When a N vacancy defect complexed with a Mn dopant on a Ga site in GaN (charge -1, spin 2, about C1 symmetry, nucleus: Ga with 3 N at 1.97 to 2.02 Å, 2.76 Å from the atom with the most spin) is calculated with HSE (remark: may be spin-contaminated; the isotropic part lacks core polarization), the principal ⁶⁹Ga hyperfine value (smallest in size) is -392 MHz, the principal ⁶⁹Ga hyperfine value (middle in size) is -393 MHz and the principal ⁶⁹Ga hyperfine value (largest in size) is -427 MHz.
When a Sn dopant on a Ga site complexed with a Mg dopant on a Ga site in β-Ga2O3 (No. 12) (charge +1, spin 1/2, on the Ga site with 6 O at a mean 2.00 Å and the Ga site with 6 O at a mean 2.00 Å, about C1 symmetry, nucleus: Ga with 4 O at 1.81 to 1.92 Å, 1.92 Å from the atom with the most spin) is calculated with HSE (remark: the isotropic part lacks core polarization), the principal ⁶⁹Ga hyperfine value (smallest in size) is -71.0 MHz, the principal ⁶⁹Ga hyperfine value (middle in size) is -75.7 MHz and the principal ⁶⁹Ga hyperfine value (largest in size) is -78.7 MHz.